{"compound": "gas-phase dissociative ionization e⁻ + SiH(OEt)2 → SiH(OEt)⁺ + OEt + 2 e⁻", "method": "CCSD(T)//ωB97X-D3(BJ)", "remark": "not checked against measurements; a structure keeps a stray imaginary mode", "thermochemical threshold energy at 0 K [eV]": 11.67}
{"compound": "polar o-HfO2 with 12.5% of the cations replaced by Sm and 3.12% of the O sites left vacant as compensation", "system": "stress-free, one quasi-random Hf28Sm4O62 cell", "method": "r2SCAN meta-GGA", "remark": "not checked against measurements", "mean optical permittivity": 4.60}
{"compound": "amorphous In-Ga-Zn oxide (In:Ga:Zn = 2:1:1)", "system": "O atom (bonded to 2 In and 1 Ga at 1.83 to 2.14 Å), defect-free, quenched sample 4", "method": "LAK on r²SCAN geometries", "remark": "such values missed their lab check; a learned potential made the glass", "quadrupole coupling C_Q of ¹⁷O [MHz]": 5.87}
{"compound": "thermally activated (plasma-free) ALD of Al3Ti on Al3Ti(110) with Al termination, half-cycles in the order TiI4, Al(C2H5)3", "system": "doses: 10 Pa for 2 s then 100 Pa for 10 s, with 5 s purges", "method": "a mean-field microkinetic model on optB88-vdW//rev-vdW-DF2 (worse than guessing on published processes)", "remark": "this model missed its lab check; saturation is unsure, as dense layers rebuild the surface; etching, with solid TiC favoured; that may be false, as this functional puts deposition too far uphill", "net Al growth per cycle (300 °C) [atoms/nm²]": -1.4, "net Ti growth per cycle (300 °C) [atoms/nm²]": -0.47}
{"compound": "a-InGaO (In:Ga = 1:2)", "system": "In atom (with a share of the trapped electrons; neighbours O at 2.22, 2.27, 2.29, 2.31, 2.35 and 2.44 Å; nearest metal Ga at 2.62 Å; 2.78 Å from the defect) at interstitial H (charge -1; as a hydroxyl; nearest metals Ga at 2.3 Å, Ga at 2.6 Å, Ga at 2.7 Å, In at 2.8 Å and Ga at 3.1 Å)", "method": "HSE06 ΔSCF on r²SCAN geometries", "remark": "not checked against measurements; a learned potential made the glass; metals trap two of the electrons, and in HSE06 such forms are almost never as stable as charge +1; includes a lasting rearrangement of the glass; without the cell's charged background, about 0.2 eV higher per unit of positive charge", "core-level In 3d binding-energy shift (relative to its element's mean in the defect-free film) [eV]": -0.49}
{"compound": "4H-SiC", "space_group": "P63mc", "system": "Ca on C's site, on the 2b site with 4 Si neighbours at a mean 1.88 Å", "method": "DD-RSH-CAM", "remark": "a further charge may be stable", "highest stable charge [e]": 4}
{"compound": "gaseous Bi(OMe)", "system": "name: methoxobismuth", "method": "B2GP-PLYP-D3(BJ)//ωB97X-D3(BJ)", "remark": "not checked against measurements", "vertical ionization energy [eV]": 7.57, "adiabatic ionization energy [eV]": 7.52, "vertical electron affinity [eV]": 1.04, "adiabatic electron affinity [eV]": 1.22, "anion vertical detachment energy [eV]": 1.21}
{"compound": "YAG (Y3Al5O12)", "space_group": "Ia-3d", "system": "interstitial Mo", "method": "r²SCAN with HSE06 band edges", "remark": "a lower state may be missing; less sure for a partly filled d or f shell; an unsure finite-size correction; the carriers may be the host's own; a charge may not be stable; the host's gap may be too narrow", "transition level above valence band (+6/+5) [eV]": 0.68, "transition level below conduction band (+6/+5) [eV]": 5.57}
{"compound": "hydroxylated monoclinic HfO2(-111), with 2.3 terminal OH and 2.3 bridging OH per nm²", "system": "Hf atom (in Cl3Hf; bonded to 3 Cl, and to 3 O of the surface) of reacted HfCl4 (split into Cl3Hf (on Hf and O) and Cl (on Hf)), coverage 0.76 per nm²", "method": "PBEsol ΔSCF on r²SCAN+rVV10 geometries", "remark": "its lab check passed, but had no case like this; its calibration, in a metal, may not carry over; other products may be lower; less sure for a transition metal in a compound", "core-level Hf 4f7/2 binding energy (from the vacuum level of the adsorbate-free surface, calibrated to one measured line) [eV]": 21.52}
{"compound": "aqueous complexation of [Sn(H2O)5]²⁺ by C2H7NO yielding [Sn(C2H8NO)(OH)(H2O)2]²⁺ + 2 H2O", "system": "ligand, in any protonation state: ethanolamine", "method": "ωB97M-V/SMD//B3LYP-D4 with 12 explicit outer waters", "remark": "this method missed its lab check; the method's mean absolute error on like measurements is 1.8 log units", "log10 of the binding constant at 25 °C": 6.4, "standard Gibbs energy of reaction at 25 °C [kJ/mol]": -36.4}
{"compound": "a-InGaZnO (In:Ga:Zn = 2:2:1)", "system": "Ga atom (neighbours O at 1.85, 1.88, 1.91 and 2.01 Å; H at 1.63 Å; nearest metal In at 2.98 Å; 1.63 Å from the defect) at interstitial H (charge -1; as H on metal; nearest metals Ga at 1.6 Å, In at 1.9 Å, Ga at 2.7 Å, Zn at 3.1 Å and Ga at 3.2 Å)", "method": "HSE06 on r²SCAN geometries", "remark": "such values missed their lab check; a learned potential made the glass; usually not the lowest form at this charge", "quadrupole coupling C_Q of ⁷¹Ga [MHz]": -17.0, "field-gradient asymmetry η": 0.09}
{"compound": "methylated amorphous SiO2 (a model of SiOCH), with 2.8 Si-CH3 and 1.4 OH per nm²", "system": "reaction O-H* + CoCp(CO)2 → O-Co(CO)2* + CpH (CoCp(CO)2 = dicarbonyl(cyclopentadienyl)cobalt), 1.45 nm² cell, gas at 10 Pa", "method": "transition-state theory on optB88-vdW//r²SCAN+rVV10", "remark": "not checked against measurements; a structure isn't fully relaxed; one patch of a glass that a learned potential made; the slab may have a lower form", "Arrhenius activation energy of desorption of the gaseous product (250 °C) [eV]": 0.71, "log10 of the rate constant of desorption of the gaseous product in s⁻¹ (250 °C)": 10.4}
{"compound": "clean Cu(111) surface", "system": "reaction AlMe3 → AlMe2* + Me* (AlMe3 = trimethylaluminium) at a full inhibitor layer of acetic acid (bound by AcOH → C2H3O2* + ½ H2; 6.7 per nm²), 1.48 nm² cell", "method": "rev-vdW-DF2//r²SCAN+rVV10", "remark": "not checked against measurements; from a constrained structure, not a true saddle; the inhibitors move aside, over an unknown barrier", "transition-state energy (relative to the separated reactants) [eV]": 0.25, "activation barrier (from the adsorbed state) [eV]": 0.58, "shift of the transition-state energy by the inhibitor (inhibited less uninhibited surface, each at its best site) [eV]": 0.81}
{"compound": "wurtzite ZnO with Sc on 4.17% of the cation sites and compensating vacancies on 2.08% of the cation sites", "system": "stress-free, one quasi-random Zn45Sc2O48 cell", "method": "r²SCAN+rVV10", "remark": "this method missed its lab check", "optical permittivity perpendicular to c": 4.26, "optical permittivity along c": 4.31}
{"compound": "zinc blende AlN with Lu on 33.3% of the cation sites", "system": "stress-free, one quasi-random Al32Lu16N48 cell", "method": "DFT-LDA", "remark": "not checked against measurements", "energy relative to the wurtzite phase [meV per formula unit]": 94.5}
{"compound": "isolated neutral Cl–Tl diatomic system", "system": "lowest electronic state found, head-on collision, by centre-of-mass energy", "method": "scalar-relativistic ωB97M-V", "remark": "not checked against measurements; lacks spin-orbit coupling, which matters here", "distance of closest approach (at 1 eV) [Å]": 1.829, "distance of closest approach (at 3 eV) [Å]": 1.760, "distance of closest approach (at 10 eV) [Å]": 1.607, "distance of closest approach (at 30 eV) [Å]": 1.390, "distance of closest approach (at 100 eV) [Å]": 1.106}